[rev-vdW-DF2] ordered HgS₀.₅Se₀.₅ in Amm2, no. 38: E_form = 0.01 eV per atom
[PBE] Sn₂PbSi₅ in Cmm2, no. 35: E_form = 0.25 eV per atom
[optB88-vdW] Nb6CN5 in C2/m (remark: doubtful: it includes the strain energy of another functional's geometry): E_form = -1.26 eV per atom
[PET-OMAD-S+D3(BJ) (machine-learned potential)] Cd₄Zn₃Se₇ in Imm2, no. 44: E_form = -0.52 eV per atom